Simulation summary

Task: estimate the one-shot HSE06 on r2SCAN+rVV10 orbitals and geometries result for a freestanding (010)-oriented Hf<sub>0.5</sub>Zr<sub>0.5</sub>O<sub>2</sub> thin film 12 cation layers thick, cut from the ferroelectric orthorhombic Pca2_1 phase (polarization along the c axis, alternating Hf/Zr layers, bare surfaces) (remark: not checked against measurements; the k-mesh can miss a band edge).
Answer: mean IE of the two faces 8.14 eV, E<sub>ea</sub> averaged over the two sides 2.79 eV and theoretical electronic band gap (counting any surface states) 5.35 eV

Task: estimate the HSE06 on r2SCAN+rVV10 geometries result for a freestanding (010)-oriented HfO<sub>2</sub> thin film 8 cation layers thick, cut from the ferroelectric orthorhombic Pca2_1 phase (without surface passivation, polar axis along [001]) (remark: this method missed its lab check; the k-mesh can miss a band edge).
Answer: ionisation energy I from bulk E<sub>v</sub> (mean of top and bottom faces) 8.57 eV

Task: estimate the HSE06 on r2SCAN+rVV10 geometries result for a free-standing ZrO<sub>2</sub> slab (parent phase: antipolar orthorhombic Pbca, orientation: (010), cation layers: 2) (clean slab, indexed to a 10.1 × 5.3 × 5.1 Å bulk cell) (remark: not checked against measurements; the film left that phase as it relaxed, and what it became depends on the search; the k-mesh can miss a band edge).
Answer: mean IE of the two faces 8.95 eV, E<sub>ea</sub> averaged over the two sides 3.70 eV and theoretical electronic band gap (counting any surface states) 5.25 eV